Relaxed structures from a DFT study of these cases:
- N on Si's site with added H near the interface of Si4O5N2 on Si(001)
- N on Si's site near the interface of Si4O5N2 on Si(001)

They can include metastable forms and reference structures, such as a clean host or a free molecule. Learned potentials proposed many of the starting structures, and made any amorphous part.

A periodic cell (H6N23O54Si153, net moment 1 μB), relaxed in r2SCAN:
236
Lattice="11.5491 0 0 0 11.5491 0 -0.5436 -0.5228 28.8671" pbc="T T T"
O 10.891 7.285 0.177
O 3.278 11.324 0.332
O 0.366 11.362 0.327
Si 10.27 11.426 0.521
Si 9.279 3.832 0.594
O 5.13 6.015 0.602
Si 4.921 11.244 0.633
Si 2.183 3.545 0.661
Si 4.555 7.527 0.659
Si 5.18 3.271 0.837
Si 9.445 7.441 1.016
Si 2.254 7.58 1.022
Si 1.823 11.35 1.137
O 5.535 8.065 1.845
Si 9.523 1.781 1.87
Si 5.447 5.225 2.047
Si 1.772 5.515 2.027
Si 9.519 9.579 1.97
Si 5.457 1.448 2.154
Si 9.35 5.508 2.245
Si 1.822 1.823 2.257
Si 5.505 9.656 2.296
Si 1.792 9.415 2.385
Si 7.521 1.711 3.336
Si 11.341 1.846 3.449
Si 11.38 5.543 3.434
Si 7.358 5.594 3.435
Si 7.582 9.65 3.406
Si 3.624 5.551 3.516
Si 11.309 9.452 3.517
Si 3.68 1.716 3.662
Si 3.661 9.555 3.749
Si 7.463 7.604 4.711
Si 7.429 3.667 4.799
Si 11.314 7.491 4.802
Si 11.349 11.425 4.818
Si 3.672 3.686 4.939
Si 11.353 3.7 4.887
Si 3.664 7.503 4.885
Si 7.516 11.447 4.881
Si 3.617 11.428 5.075
Si 9.372 7.527 6.134
Si 9.445 -0.111 6.203
Si 9.377 3.697 6.178
Si 1.684 7.523 6.174
Si 5.61 7.547 6.196
Si 1.729 3.672 6.264
Si 5.565 3.713 6.312
Si 1.665 11.398 6.3
Si 5.581 11.361 6.323
Si 9.359 5.628 7.54
Si 9.403 9.476 7.503
Si 1.717 1.762 7.633
Si 5.593 1.757 7.623
Si 9.433 1.788 7.582
Si 1.692 5.638 7.58
Si 1.701 9.418 7.577
Si 5.535 5.711 7.671
Si 5.519 9.372 7.676
Si 11.299 5.629 8.909
Si 7.517 9.481 8.921
Si 11.317 9.479 8.886
Si 3.665 1.725 8.953
Si 7.519 1.761 8.957
Si 11.351 1.774 8.964
Si 7.493 5.652 8.972
Si 3.526 5.924 9.044
Si 3.537 9.123 9.062
N 3.223 7.517 9.943
Si -0.136 7.584 10.239
Si -0.171 -0.173 10.304
Si 7.522 -0.163 10.326
Si -0.183 3.699 10.287
Si 7.51 3.692 10.28
Si 3.656 3.764 10.258
Si 7.603 7.597 10.301
Si 3.658 11.242 10.297
Si 1.976 7.539 11.304
Si 1.767 3.646 11.634
Si 5.58 3.715 11.618
Si 9.434 3.651 11.613
Si 9.538 7.616 11.637
Si 1.775 -0.177 11.681
Si 5.569 -0.162 11.671
Si 9.466 -0.155 11.677
Si 5.745 7.736 11.698
Si 9.509 5.625 12.832
Si 1.846 5.65 12.829
Si 5.541 5.728 12.829
Si 1.931 9.383 12.936
Si 5.562 1.779 12.999
Si 9.457 1.765 13.045
Si 1.759 1.747 13.052
Si 9.51 9.501 13.075
Si 5.709 9.566 13.162
Si 7.54 5.814 14.022
Si -0.136 5.489 14.172
Si 3.707 5.697 14.286
Si -0.041 9.383 14.316
Si -0.164 1.705 14.427
Si 7.492 1.742 14.364
Si 3.686 1.822 14.43
Si 3.762 9.464 14.5
Si 7.643 9.658 14.55
Si 7.348 3.883 15.258
Si -0.088 7.37 15.507
Si 7.561 7.568 15.59
Si 3.628 3.827 15.725
Si -0.126 -0.267 15.764
Si 3.762 -0.097 15.801
Si -0.218 3.642 15.779
Si 3.757 7.49 15.86
Si 7.668 0.017 16.061
Si 9.098 3.876 16.715
Si 5.648 4.459 16.778
Si 9.521 7.09 16.761
Si 5.804 6.812 16.936
Si 1.712 6.889 16.922
Si 1.777 0.176 17.016
H 1.753 1.675 17.029
Si 1.727 4.384 17.055
Si 5.612 -0.036 17.3
N 9.32 5.435 17.398
Si 9.726 -0.044 17.452
O 8.335 2.776 17.752
O 1.387 7.849 18.225
O 5.389 10.116 18.2
O 6.069 3.959 18.323
N 5.673 1.353 18.416
N 9.798 7.639 18.402
O 9.498 10.24 18.448
O 10.292 1.118 18.503
O 1.997 3.714 18.541
O 6.296 6.979 18.498
Si 6.933 2.605 18.584
Si 9.721 6.011 18.938
Si 1.868 -0.051 19.355
Si 9.407 8.941 19.408
O 11.148 5.447 19.46
Si 4.45 9.944 19.541
N 3.585 -0.098 19.605
O 3.434 8.672 19.55
Si 1.826 8.378 19.683
Si 4.564 1.329 19.782
N 1.071 1.49 19.946
Si 7.153 7.066 19.875
Si 10.894 1.325 20.019
Si 1.943 3.044 20.023
N 7.819 8.667 20.002
O 7.44 2.311 20.085
N 8.501 5.929 20.113
N 1.208 9.994 20.056
N 3.505 2.529 20.566
O 1.373 7.106 20.677
O 7.581 -0.307 20.801
Si 0.459 5.706 20.819
O 10.389 9.028 20.752
O 5.431 9.706 20.805
O 10.621 -0.003 20.891
O 10.172 2.502 20.88
H 6.159 6.841 20.925
O 1.341 4.299 20.968
Si 7.035 9.741 21.063
Si 7.075 1.184 21.218
Si -0.088 10.197 21.175
N 5.395 1.168 21.333
Si 9.024 5.649 21.723
N 10.759 5.876 22.031
H 2.932 0.513 22.077
Si 3.904 1.609 22.068
Si 9.278 2.673 22.25
O 8.645 4.154 22.208
O 8.022 1.652 22.44
O 8.097 6.687 22.555
O 7.327 9.262 22.598
O 0.536 10.376 22.673
Si 7.229 7.811 23.318
O 5.639 7.43 23.371
O 3.963 2.04 23.643
O 10.192 2.448 23.556
Si 10.954 6.162 23.726
H 1.229 4.705 23.759
O 10.791 7.745 24.086
Si 1.002 10.891 24.167
H 7.066 4.375 24.342
N 0.849 5.455 24.323
O 3.221 8.085 24.342
O 2.51 -0.063 24.364
O 9.637 5.531 24.459
O 0.049 0.553 24.641
Si 4.703 7.509 24.692
Si 3.58 1.039 24.913
Si 10.479 1.671 24.943
N 7.83 7.746 24.924
N 0.872 9.484 25.131
N 7.102 4.946 25.175
Si 8.377 6.081 25.323
O 4.905 0.264 25.43
O 4.595 6.022 25.373
Si 10.899 8.755 25.359
Si 2.189 8.497 25.547
O 9.783 9.916 25.46
O 9.194 0.922 25.59
N 5.371 8.614 25.83
O 10.975 2.787 25.99
Si 1.334 5.544 25.979
Si 7.053 8.828 26.041
N 7.262 10.551 26.035
O 3.023 1.955 26.126
Si 5.724 5.138 26.172
O 1.797 7.073 26.222
Si 8.888 11.025 26.255
O 2.466 4.469 26.409
Si 5.919 -0.086 26.666
O 10.875 7.911 26.735
O 2.95 9.374 26.659
N 5.087 3.668 26.804
Si 3.392 3.282 27.021
N -0.009 5.249 27.027
N 8.859 6.15 26.95
Si 4.443 9.094 27.181
O 6.476 1.293 27.313
Si -0.413 3.608 27.367
O 6.281 6.029 27.423
Si 10.446 6.508 27.439
O 7.448 8.376 27.558
O 9.205 -0.503 27.851
Si 6.066 2.747 27.94
N 5.083 10.534 27.893
Si 7.614 6.79 27.954
O 0.713 2.817 28.204
O 4.36 7.878 28.226
O 9.883 3.576 28.357
O 7.421 3.438 28.489
H 1.189 7.3 28.535
N 3.177 2.972 28.736

A periodic cell (H6N23O54Si153, net moment 1 μB), relaxed in r2SCAN:
236
Lattice="11.5491 0 0 0 11.5491 0 -0.5436 -0.5228 28.8671" pbc="T T T"
O 10.914 7.309 0.169
O 0.394 11.389 0.324
O 3.303 11.356 0.339
Si 10.3 11.454 0.524
Si 9.302 3.869 0.576
O 5.146 6.048 0.603
Si 4.947 11.277 0.635
Si 2.193 3.579 0.656
Si 4.573 7.56 0.661
Si 5.192 3.305 0.832
Si 9.472 7.472 1.012
Si 2.273 7.614 1.023
Si 1.847 11.383 1.141
Si 9.567 1.839 1.847
O 5.556 8.097 1.846
Si 5.468 5.258 2.047
Si 1.793 5.55 2.029
Si 9.553 9.603 1.977
Si 5.487 1.487 2.15
Si 9.38 5.542 2.241
Si 1.841 1.862 2.251
Si 5.534 9.688 2.296
Si 1.818 9.447 2.389
Si 7.575 1.778 3.296
Si 11.368 1.911 3.45
Si 7.387 5.634 3.429
Si 11.406 5.589 3.443
Si 7.613 9.681 3.405
Si 3.647 5.588 3.518
Si 11.342 9.484 3.531
Si 3.7 1.765 3.649
Si 3.689 9.592 3.75
Si 7.49 7.633 4.723
Si 11.361 -0.067 4.795
Si 7.592 -0.027 4.822
Si 7.466 3.712 4.793
Si 11.359 7.523 4.832
Si 3.695 3.727 4.945
Si 11.401 3.761 4.913
Si 3.697 7.54 4.889
Si 3.642 -0.069 5.055
Si 9.404 7.544 6.146
Si 5.664 -0.061 6.209
Si 9.477 -0.096 6.21
Si 9.412 3.72 6.182
Si 1.741 7.565 6.213
Si 5.63 7.589 6.212
Si 1.671 -0.066 6.257
Si 1.78 3.77 6.318
Si 5.596 3.77 6.301
Si 1.712 9.516 7.531
Si 5.634 9.541 7.526
Si 9.446 9.478 7.527
Si 1.724 1.822 7.626
Si 5.621 1.813 7.603
Si 9.452 1.804 7.583
Si 9.407 5.642 7.553
Si 1.793 5.732 7.707
Si 5.562 5.74 7.696
Si 3.674 9.656 8.78
Si 3.678 1.817 8.923
Si 11.339 5.634 8.935
Si 7.524 9.483 8.912
Si 11.372 9.478 8.907
Si 7.531 1.762 8.952
Si 11.363 1.782 8.969
Si 7.525 5.632 8.959
Si 3.661 5.866 9.251
Si -0.171 -0.17 10.311
Si 7.517 -0.169 10.318
Si 3.661 -0.114 10.274
Si -0.174 3.692 10.307
Si 3.679 3.722 10.297
Si 7.511 3.677 10.288
Si -0.076 7.572 10.268
Si 7.403 7.567 10.276
N 3.632 7.158 10.575
Si 2.05 7.42 11.502
Si 5.237 7.474 11.462
Si 9.432 3.63 11.619
Si 9.451 7.594 11.596
Si 1.774 -0.206 11.674
Si 5.552 -0.2 11.651
Si 9.453 -0.174 11.674
Si 1.768 3.608 11.658
Si 5.593 3.63 11.653
Si 9.477 5.61 12.824
Si 1.78 5.552 12.948
Si 5.513 5.641 12.851
Si 5.56 1.7 13.025
Si 1.889 9.36 12.97
Si 5.513 9.405 12.994
Si 9.446 9.459 13.048
Si 1.743 1.702 13.067
Si 9.44 1.738 13.051
Si 7.511 5.78 14.018
Si -0.209 5.431 14.22
Si 3.689 5.617 14.329
Si -0.111 9.347 14.31
Si -0.188 1.67 14.436
Si 7.477 1.703 14.377
Si 3.671 1.773 14.442
Si 7.506 9.555 14.429
Si 3.707 9.426 14.516
Si 7.314 3.851 15.26
Si -0.125 7.339 15.515
Si 7.518 7.527 15.585
Si 3.735 -0.141 15.813
Si -0.267 3.592 15.808
Si 3.605 3.76 15.766
Si -0.16 11.243 15.761
Si 3.727 7.441 15.866
Si 7.604 -0.068 16.012
Si 9.06 3.844 16.722
Si 5.618 4.42 16.795
Si 9.484 7.066 16.767
Si 5.77 6.773 16.945
Si 1.679 6.854 16.924
Si 1.745 0.131 17.016
H 1.718 1.63 17.021
Si 1.69 4.344 17.061
Si 5.581 -0.077 17.301
Si 9.69 -0.096 17.438
N 9.283 5.407 17.402
O 8.304 2.727 17.743
O 1.365 7.819 18.227
O 5.365 10.08 18.208
O 6.053 3.926 18.337
N 5.652 1.314 18.415
N 9.772 7.607 18.409
O 9.469 10.2 18.446
O 10.255 1.073 18.488
O 1.954 3.685 18.55
O 6.279 6.949 18.502
Si 6.909 2.567 18.585
Si 9.694 5.98 18.941
Si 1.842 -0.085 19.356
Si 9.385 8.908 19.417
O 11.122 5.414 19.461
Si 4.426 9.912 19.549
N 3.56 -0.129 19.608
O 3.412 8.64 19.559
Si 1.803 8.346 19.686
Si 4.539 1.297 19.782
N 1.039 1.456 19.94
Si 7.13 7.038 19.882
Si 10.86 1.29 20.004
Si 1.911 3.01 20.027
N 7.795 8.639 20.008
O 7.419 2.287 20.086
N 8.479 5.903 20.122
N 1.184 9.962 20.057
N 3.478 2.5 20.56
O 1.354 7.072 20.675
O 7.558 -0.326 20.792
Si 0.437 5.676 20.818
O 10.368 9.001 20.76
O 5.41 9.681 20.812
O 10.589 -0.035 20.882
O 10.142 2.472 20.866
H 6.136 6.813 20.932
O 1.313 4.265 20.976
Si 7.016 9.722 21.062
Si 7.055 1.163 21.22
Si -0.109 10.175 21.177
N 5.374 1.146 21.332
Si 9.009 5.632 21.731
N 10.744 5.864 22.032
H 2.914 0.5 22.087
Si 3.886 1.596 22.067
Si 9.261 2.652 22.244
O 8.632 4.136 22.214
O 8.005 1.631 22.44
O 8.089 6.677 22.563
O 7.326 9.26 22.598
O 0.528 10.382 22.668
Si 7.231 7.812 23.322
O 5.64 7.436 23.375
O 10.185 2.437 23.545
O 3.954 2.044 23.635
H 1.246 4.735 23.746
Si 10.954 6.172 23.721
O 10.788 7.758 24.072
Si 1.008 10.899 24.16
N 0.858 5.479 24.312
O 3.23 8.108 24.342
O 2.517 -0.06 24.369
H 7.075 4.386 24.353
O 9.643 5.542 24.465
O 0.061 0.564 24.634
Si 4.709 7.529 24.697
Si 3.585 1.049 24.914
Si 10.492 1.682 24.938
N 7.836 7.76 24.925
N 0.878 9.493 25.123
N 7.108 4.966 25.18
Si 8.385 6.097 25.327
Si 10.904 8.767 25.347
O 4.918 0.285 25.426
O 4.6 6.047 25.386
Si 2.198 8.517 25.548
O 9.791 9.931 25.455
O 9.214 0.94 25.605
N 5.38 8.641 25.828
O 11.003 2.807 25.97
Si 1.348 5.564 25.968
Si 7.062 8.85 26.039
N 7.276 10.574 26.036
O 3.035 1.968 26.128
Si 5.732 5.163 26.178
O 1.814 7.091 26.221
Si 8.903 11.039 26.26
O 2.475 4.482 26.393
Si 5.934 -0.06 26.663
O 10.887 7.925 26.723
O 2.957 9.398 26.66
N 5.097 3.69 26.801
Si 3.402 3.302 27.014
N 0.005 5.27 27.014
N 8.87 6.171 26.952
Si 4.453 9.124 27.18
O 6.491 1.32 27.309
Si -0.397 3.63 27.348
O 6.294 6.053 27.427
Si 10.46 6.525 27.432
O 7.459 8.4 27.556
O 9.224 -0.497 27.856
Si 6.079 2.774 27.938
N 5.096 10.563 27.89
Si 7.627 6.815 27.956
O 0.718 2.845 28.204
O 4.377 7.911 28.227
O 9.884 3.611 28.318
O 7.429 3.47 28.493
H 1.208 7.335 28.535
N 3.187 3.004 28.732

A periodic cell (H6N23O54Si153, charge +1), relaxed in r2SCAN:
236
Lattice="11.5491 0 0 0 11.5491 0 -0.5436 -0.5228 28.8671" pbc="T T T"
O 10.932 7.289 0.17
O 3.323 11.332 0.339
O 0.417 11.36 0.314
Si 10.324 11.429 0.52
Si 9.323 3.836 0.586
O 5.164 6.023 0.601
Si 4.965 11.255 0.631
Si 2.208 3.555 0.658
Si 4.591 7.537 0.66
Si 5.202 3.276 0.832
Si 9.492 7.449 1.012
Si 2.291 7.586 1.017
Si 1.866 11.355 1.133
Si 9.603 1.793 1.873
O 5.57 8.071 1.852
Si 5.487 5.229 2.039
Si 1.814 5.524 2.026
Si 9.579 9.585 1.97
Si 5.503 1.457 2.157
Si 9.407 5.514 2.238
Si 1.864 1.828 2.251
Si 5.555 9.665 2.288
Si 1.84 9.421 2.382
Si 7.595 1.723 3.3
Si 7.411 5.597 3.415
Si 11.432 5.552 3.438
Si 7.639 9.658 3.39
Si 11.416 1.853 3.483
Si 3.668 5.561 3.511
Si 11.367 9.459 3.525
Si 3.715 1.726 3.657
Si 3.709 9.566 3.743
Si 7.529 7.61 4.686
Si 7.596 -0.079 4.844
Si 7.508 3.663 4.764
Si 11.38 7.497 4.81
Si 11.427 11.417 4.847
Si 3.719 3.697 4.934
Si 11.438 3.726 4.913
Si 3.724 7.513 4.877
Si 3.662 11.438 5.069
Si 9.432 7.53 6.125
Si 9.505 -0.108 6.201
Si 9.443 3.698 6.168
Si 1.755 7.533 6.184
Si 5.681 7.559 6.165
Si 1.814 3.727 6.321
Si 5.643 3.692 6.253
Si 5.66 11.414 6.255
Si 1.743 11.38 6.351
Si 9.45 5.628 7.527
Si 9.478 9.473 7.499
Si 1.75 1.78 7.637
Si 5.626 1.77 7.606
Si 9.464 1.791 7.576
Si 5.663 5.673 7.578
Si 1.809 9.375 7.647
Si 5.636 9.446 7.572
Si 1.829 5.719 7.673
Si 3.688 1.755 8.944
Si 7.541 1.758 8.944
Si 7.57 5.627 8.931
Si 11.373 5.624 8.923
Si -0.168 9.494 8.903
Si 7.572 9.487 8.892
Si 11.373 1.78 8.961
Si 3.773 9.174 9.036
Si 3.798 5.96 9.058
N 4.006 7.589 10.003
Si 7.481 7.577 10.242
Si 11.302 7.585 10.242
Si -0.18 -0.159 10.315
Si 7.519 -0.168 10.309
Si -0.183 3.698 10.296
Si 7.513 3.685 10.267
Si 3.698 3.786 10.262
Si 3.675 11.276 10.28
Si 5.336 7.605 11.3
Si 9.421 3.643 11.61
Si 1.769 3.659 11.616
Si 5.591 3.672 11.63
Si 1.765 -0.167 11.666
Si 5.557 -0.162 11.655
Si 9.442 -0.151 11.675
Si 9.385 7.607 11.651
Si 1.447 7.562 11.845
Si 5.427 5.734 12.733
Si 9.421 5.612 12.835
Si 1.747 1.757 13.047
Si 5.548 1.75 13.011
Si 9.423 1.764 13.05
Si 1.731 5.553 12.988
Si 5.51 9.447 12.977
Si 1.782 9.505 13.103
Si 9.398 9.5 13.067
Si 7.413 5.834 13.97
Si 11.265 5.464 14.253
Si 3.673 5.686 14.307
Si -0.196 1.712 14.418
Si 7.457 1.741 14.374
Si 3.664 1.81 14.431
Si -0.222 9.411 14.41
Si 3.7 9.446 14.518
Si 7.464 9.596 14.45
Si 7.264 3.903 15.232
Si -0.158 7.37 15.543
Si 7.488 7.553 15.573
Si 3.586 3.809 15.736
Si -0.201 -0.224 15.802
Si 3.718 -0.108 15.802
Si -0.293 3.612 15.818
Si 3.709 7.476 15.878
Si 7.576 -0.026 16.018
Si 9.018 3.881 16.702
Si 5.591 4.454 16.794
Si 9.444 7.084 16.776
Si 1.658 6.882 16.934
Si 1.733 0.159 17.022
H 1.725 1.659 17.017
Si 5.757 6.803 16.956
Si 1.674 4.373 17.059
Si 5.556 -0.052 17.303
N 9.253 5.427 17.404
Si 9.648 -0.046 17.471
O 8.258 2.747 17.694
O 1.347 7.851 18.225
O 5.346 10.101 18.201
O 6.026 3.947 18.327
N 5.622 1.341 18.404
N 9.74 7.629 18.407
O 9.446 10.224 18.445
O 10.207 1.115 18.522
O 1.957 3.698 18.533
O 6.274 6.972 18.504
Si 6.882 2.585 18.572
Si 9.677 6 18.946
Si 1.829 -0.062 19.364
O 11.116 5.446 19.448
Si 9.363 8.932 19.423
N 3.546 -0.109 19.603
O 3.4 8.661 19.551
Si 4.414 9.933 19.551
Si 1.792 8.371 19.689
Si 4.521 1.32 19.781
N 1.025 1.478 19.934
Si 7.12 7.053 19.895
Si 10.846 1.317 20.028
Si 1.903 3.031 20.021
N 7.779 8.657 20.018
O 7.418 2.292 20.06
N 8.468 5.915 20.125
N 1.171 9.986 20.055
N 3.465 2.52 20.559
O 1.344 7.094 20.67
O 7.548 -0.312 20.795
Si 0.428 5.697 20.812
O 10.358 9.021 20.754
O 5.396 9.703 20.812
O 10.585 -0.014 20.898
O 10.139 2.501 20.887
H 6.119 6.822 20.936
O 1.305 4.288 20.956
Si 7 9.739 21.076
Si 7.048 1.181 21.21
Si -0.118 10.19 21.184
N 5.366 1.171 21.32
Si 9.006 5.646 21.737
N 10.742 5.871 22.028
H 2.906 0.518 22.081
Si 3.88 1.613 22.069
O 8.619 4.155 22.225
Si 9.249 2.672 22.262
O 7.989 1.654 22.433
O 8.093 6.703 22.555
O 7.307 9.274 22.609
O 0.529 10.374 22.669
Si 7.23 7.82 23.331
O 5.645 7.426 23.38
O 3.96 2.042 23.64
O 10.169 2.442 23.56
H 1.234 4.709 23.749
Si 10.96 6.168 23.721
O 10.8 7.752 24.075
Si 1.013 10.891 24.162
N 0.861 5.465 24.31
O 3.237 8.097 24.345
O 2.523 -0.065 24.364
H 7.077 4.383 24.352
O 9.645 5.538 24.457
O 0.061 0.558 24.622
Si 4.715 7.516 24.702
Si 3.593 1.038 24.914
Si 10.495 1.673 24.943
N 7.843 7.755 24.93
N 0.887 9.486 25.126
N 7.115 4.957 25.183
Si 8.391 6.09 25.328
O 4.926 0.271 25.422
O 4.608 6.034 25.394
Si 10.914 8.759 25.352
O 9.801 9.922 25.461
O 9.221 0.931 25.615
Si 2.204 8.504 25.55
N 5.388 8.627 25.833
O 11.022 2.791 25.973
Si 1.356 5.548 25.967
Si 7.071 8.838 26.048
N 7.286 10.56 26.039
O 3.046 1.953 26.131
Si 5.742 5.151 26.183
O 1.817 7.076 26.218
Si 8.912 11.028 26.264
O 2.484 4.468 26.397
Si 5.942 -0.074 26.658
O 10.897 7.913 26.726
O 2.964 9.379 26.668
N 5.109 3.677 26.81
Si 3.414 3.287 27.016
N 0.015 5.252 27.016
N 8.881 6.159 26.953
Si 4.461 9.109 27.181
O 6.502 1.305 27.305
Si -0.385 3.612 27.351
O 6.306 6.036 27.436
Si 10.472 6.51 27.431
O 7.468 8.386 27.565
Si 6.091 2.753 27.941
N 5.108 10.549 27.889
O 9.233 11.041 27.862
Si 7.64 6.8 27.959
O 0.727 2.826 28.213
O 4.393 7.899 28.235
O 9.892 3.577 28.317
O 7.438 3.433 28.523
H 1.226 7.308 28.531
N 3.199 2.98 28.734

A periodic cell (H6N23O54Si153, charge +1), relaxed in r2SCAN:
236
Lattice="11.5491 0 0 0 11.5491 0 -0.5436 -0.5228 28.8671" pbc="T T T"
O 10.912 7.288 0.177
O 3.301 11.331 0.345
O 0.391 11.363 0.331
Si 10.297 11.431 0.528
Si 9.302 3.837 0.599
O 5.146 6.021 0.606
Si 4.945 11.251 0.633
Si 2.194 3.55 0.658
Si 4.574 7.534 0.661
Si 5.19 3.274 0.835
Si 9.468 7.447 1.014
Si 2.272 7.585 1.02
Si 1.845 11.354 1.142
Si 9.567 1.791 1.889
O 5.548 8.068 1.857
Si 5.467 5.228 2.045
Si 1.792 5.522 2.027
Si 9.551 9.582 1.978
Si 5.482 1.454 2.159
Si 9.379 5.517 2.249
Si 1.843 1.828 2.259
Si 5.531 9.661 2.294
Si 1.817 9.417 2.388
Si 7.556 1.719 3.331
Si 7.383 5.6 3.431
Si 11.409 5.553 3.442
Si 7.61 9.654 3.404
Si 11.387 1.852 3.485
Si 3.645 5.558 3.514
Si 11.341 9.456 3.53
Si 3.699 1.724 3.661
Si 3.686 9.563 3.748
Si 7.494 7.609 4.71
Si 7.471 3.674 4.791
Si 11.351 7.496 4.819
Si 11.391 11.417 4.848
Si 3.696 3.696 4.938
Si 11.401 3.725 4.915
Si 3.695 7.51 4.882
Si 7.556 11.455 4.873
Si 3.639 11.436 5.073
Si 9.402 7.529 6.138
Si 9.474 -0.112 6.214
Si 9.413 3.701 6.184
Si 1.73 7.533 6.191
Si 5.637 7.556 6.191
Si 1.783 3.71 6.308
Si 5.599 3.705 6.287
Si 1.714 11.391 6.337
Si 5.614 11.389 6.295
Si 9.412 5.632 7.544
Si 9.438 9.47 7.512
Si 1.728 1.777 7.639
Si 5.615 1.766 7.616
Si 9.451 1.791 7.586
Si 5.608 5.697 7.638
Si 1.75 9.394 7.632
Si 5.575 9.408 7.639
Si 1.766 5.696 7.656
Si 3.677 1.749 8.933
Si 11.34 5.635 8.932
Si 7.539 9.484 8.914
Si 11.345 9.486 8.905
Si 7.532 1.757 8.955
Si 11.361 1.781 8.971
Si 7.535 5.63 8.957
Si 3.681 5.88 9.097
Si 3.652 9.225 9.089
Si -0.115 7.59 10.249
Si -0.176 -0.163 10.316
Si 7.518 -0.166 10.323
Si -0.177 3.701 10.3
Si 3.68 3.735 10.288
Si 7.515 3.682 10.282
N 3.663 7.598 10.265
Si 7.464 7.579 10.264
Si 3.657 11.314 10.306
Si 5.322 7.614 11.428
Si 1.998 7.569 11.457
Si 9.432 3.647 11.617
Si 1.768 3.653 11.641
Si 5.593 3.669 11.636
Si 9.462 7.611 11.62
Si 1.763 -0.162 11.687
Si 5.56 -0.163 11.664
Si 9.451 -0.155 11.68
Si 9.469 5.627 12.825
Si 5.459 5.709 12.784
Si 1.823 5.631 12.881
Si 5.553 1.75 13.022
Si 9.438 1.763 13.049
Si 1.871 9.432 13.002
Si 5.544 9.474 13.031
Si 1.747 1.756 13.064
Si 9.449 9.488 13.059
Si 7.474 5.841 13.976
Si -0.185 5.495 14.181
Si 3.685 5.674 14.317
Si -0.123 9.387 14.337
Si -0.186 1.707 14.427
Si 7.474 1.742 14.372
Si 3.669 1.812 14.441
Si 3.71 9.459 14.521
Si 7.526 9.599 14.457
Si 7.289 3.906 15.229
Si -0.123 7.372 15.517
Si 7.513 7.556 15.578
Si 3.599 3.807 15.747
Si -0.162 -0.257 15.77
Si 3.732 -0.104 15.81
Si -0.258 3.642 15.776
Si 3.726 7.48 15.872
Si 7.606 -0.022 16.019
Si 9.053 3.888 16.687
Si 5.613 4.458 16.787
Si 9.48 7.089 16.762
Si 5.772 6.807 16.947
Si 1.677 6.886 16.929
Si 1.745 0.162 17.021
H 1.725 1.662 17.016
Si 1.688 4.378 17.059
Si 5.579 -0.049 17.299
Si 9.686 -0.057 17.448
N 9.284 5.433 17.393
O 8.291 2.756 17.687
O 1.36 7.852 18.224
O 5.367 10.105 18.197
O 6.056 3.951 18.319
N 5.646 1.346 18.397
N 9.765 7.633 18.397
O 9.464 10.226 18.437
O 10.245 1.109 18.497
O 1.958 3.702 18.535
O 6.285 6.974 18.498
Si 6.912 2.588 18.562
Si 9.696 6.005 18.937
Si 1.846 -0.06 19.361
O 11.129 5.447 19.45
Si 9.381 8.934 19.413
O 3.415 8.665 19.544
Si 4.43 9.936 19.543
N 3.565 -0.104 19.595
Si 1.807 8.373 19.686
Si 4.54 1.326 19.772
N 1.043 1.479 19.935
Si 7.134 7.057 19.884
Si 10.864 1.315 20.012
Si 1.915 3.033 20.021
N 7.796 8.659 20.008
O 7.443 2.289 20.05
N 8.484 5.921 20.116
N 1.19 9.988 20.058
N 3.48 2.522 20.555
O 1.358 7.097 20.67
O 10.372 9.021 20.747
O 7.564 -0.314 20.792
Si 0.44 5.7 20.814
O 5.41 9.703 20.806
O 10.595 -0.014 20.882
O 10.155 2.497 20.876
H 6.135 6.827 20.928
O 1.318 4.29 20.961
Si 7.015 9.737 21.068
Si 7.066 1.181 21.201
Si -0.107 10.192 21.178
N 5.384 1.177 21.312
Si 9.014 5.647 21.728
N 10.749 5.876 22.029
H 2.93 0.508 22.073
Si 3.896 1.61 22.062
O 8.634 4.153 22.211
Si 9.266 2.67 22.25
O 8.006 1.653 22.425
O 8.093 6.692 22.554
O 7.315 9.266 22.602
O 0.523 10.38 22.671
Si 7.229 7.814 23.324
O 5.641 7.427 23.377
O 3.965 2.038 23.635
O 10.179 2.441 23.555
Si 10.956 6.166 23.724
H 1.237 4.715 23.753
O 10.792 7.749 24.084
Si 1.005 10.893 24.164
N 0.854 5.461 24.319
O 3.229 8.092 24.346
O 2.515 -0.063 24.361
H 7.071 4.378 24.352
O 9.64 5.534 24.459
O 0.055 0.557 24.637
Si 4.708 7.513 24.699
Si 3.586 1.039 24.909
Si 10.484 1.672 24.943
N 7.836 7.75 24.927
N 0.879 9.486 25.128
N 7.109 4.952 25.183
Si 8.384 6.086 25.326
O 4.915 0.268 25.427
O 4.601 6.03 25.389
Si 10.906 8.758 25.358
O 9.792 9.919 25.47
O 9.206 0.928 25.607
Si 2.195 8.501 25.55
N 5.38 8.622 25.834
O 10.991 2.792 25.983
Si 1.344 5.547 25.974
Si 7.062 8.835 26.045
N 7.274 10.557 26.042
O 3.036 1.957 26.125
Si 5.733 5.146 26.181
O 1.807 7.076 26.224
Si 8.9 11.029 26.265
O 2.475 4.47 26.407
Si 5.93 -0.078 26.662
O 10.888 7.913 26.735
O 2.955 9.376 26.668
N 5.099 3.674 26.812
Si 3.403 3.285 27.016
N 0.003 5.251 27.026
N 8.871 6.155 26.953
Si 4.452 9.104 27.182
O 6.489 1.3 27.313
Si -0.402 3.611 27.36
O 6.293 6.032 27.435
Si 10.46 6.51 27.436
O 7.458 8.382 27.563
O 9.217 -0.5 27.866
Si 6.08 2.751 27.942
N 5.094 10.544 27.894
Si 7.627 6.796 27.956
O 0.718 2.82 28.21
O 4.38 7.894 28.238
O 9.89 3.579 28.349
O 7.43 3.433 28.518
H 1.205 7.309 28.534
N 3.187 2.975 28.737
